Crystal  Symmetry  Method  Remark  Result
Gd3ScO  Pm-3m  PBEsol  not the ground state  single-crystal elastic constant C44 49.13 GPa; max. atomic spin moment m$_{s}$ 6.950 μB; Poisson's ratio ν$_{H}$ in the Hill approximation 0.259; longitudinal wave velocity of the polycrystalline aggregate 3.941 km/s; isotropic aggregate V$_{S}$ 2.249 km/s; Debye temperature from elastic wave velocities 263.6 K
TiPtCu  P-6m2  PET-OMAD-S (machine-learned potential)  -  single-crystal elastic constant C44 21.79 GPa; Poisson's ratio ν$_{H}$ in the Hill approximation 0.391; longitudinal wave velocity of the polycrystalline aggregate 4.512 km/s; isotropic aggregate V$_{S}$ 1.907 km/s; Debye temperature from elastic wave velocities 265.4 K
BeCd$_{2}$Hg$_{3}$Te$_{6}$  P3m1  PBEsol  -  single-crystal elastic constant C44 13.58 GPa; Poisson's ratio ν$_{H}$ in the Hill approximation 0.347; longitudinal wave velocity of the polycrystalline aggregate 3.024 km/s; isotropic aggregate V$_{S}$ 1.463 km/s; Debye temperature from elastic wave velocities 153.7 K
ZrTiAs2  P-3m1  PET-OMat-S (machine-learned potential)  -  single-crystal elastic constant C44 44.48 GPa; Poisson's ratio ν$_{H}$ in the Hill approximation 0.327; longitudinal wave velocity of the polycrystalline aggregate 5.147 km/s; isotropic aggregate V$_{S}$ 2.612 km/s; Debye temperature from elastic wave velocities 325.9 K
MgPrZn  P-62m  PET-OMat-S (machine-learned potential)  -  single-crystal elastic constant C44 26.60 GPa; Poisson's ratio ν$_{H}$ in the Hill approximation 0.344; longitudinal wave velocity of the polycrystalline aggregate 3.615 km/s; isotropic aggregate V$_{S}$ 1.762 km/s; Debye temperature from elastic wave velocities 202.0 K
Ge$_{3}$C  P-4m2  GFN1-xTB (tight binding)  -  single-crystal elastic constant C44 50.22 GPa; Poisson's ratio ν$_{H}$ in the Hill approximation 0.290; empirically estimated Vickers hardness 7.052 GPa; longitudinal wave velocity of the polycrystalline aggregate 5.499 km/s; isotropic aggregate V$_{S}$ 2.991 km/s; Debye temperature from elastic wave velocities 377.1 K
ordered Hg$_{0.2}$Cd$_{0.8}$S$_{0.2}$Se$_{0.8}$  R3m  PET-OMAD-S (machine-learned potential)  -  single-crystal elastic constant C44 12.35 GPa; Poisson's ratio ν$_{H}$ in the Hill approximation 0.374; longitudinal wave velocity of the polycrystalline aggregate 3.455 km/s; isotropic aggregate V$_{S}$ 1.550 km/s; Debye temperature from elastic wave velocities 172.3 K
GeSi7C2  R3m  PET-MAD-S 1.6 (machine-learned potential)  -  single-crystal elastic constant C44 64.89 GPa; Poisson's ratio ν$_{H}$ in the Hill approximation 0.240; empirically estimated Vickers hardness 10.32 GPa; longitudinal wave velocity of the polycrystalline aggregate 8.180 km/s; isotropic aggregate V$_{S}$ 4.782 km/s; Debye temperature from elastic wave velocities 622.8 K
delafossite YCuO2  R-3m  PBEsol  -  single-crystal elastic constant C44 13.41 GPa; Poisson's ratio ν$_{H}$ in the Hill approximation 0.374
ZrRhBi  F-43m  PBEsol  -  single-crystal elastic constant C44 55.55 GPa; Poisson's ratio ν$_{H}$ in the Hill approximation 0.318; longitudinal wave velocity of the polycrystalline aggregate 4.522 km/s; isotropic aggregate V$_{S}$ 2.338 km/s; Debye temperature from elastic wave velocities 280.5 K
Ca$_{3}$BSbO$_{3}$  P6$_{3}$/mmc  PET-OMat-S (machine-learned potential)  -  single-crystal elastic constant C44 26.25 GPa; Poisson's ratio ν$_{H}$ in the Hill approximation 0.243; longitudinal wave velocity of the polycrystalline aggregate 5.638 km/s; isotropic aggregate V$_{S}$ 3.284 km/s; Debye temperature from elastic wave velocities 408.8 K
ZnAlAsSe  R3m  PET-OMat-S (machine-learned potential)  -  single-crystal elastic constant C44 30.73 GPa; Poisson's ratio ν$_{H}$ in the Hill approximation 0.260; longitudinal wave velocity of the polycrystalline aggregate 4.939 km/s; isotropic aggregate V$_{S}$ 2.813 km/s; Debye temperature from elastic wave velocities 324.7 K